Computed values

## BaNi5Sn2 (Immm)
DFT-r2SCAN results
volume scaling exponent of the magnetic moment: 21.3
inverse volume compressibility: 93.2 GPa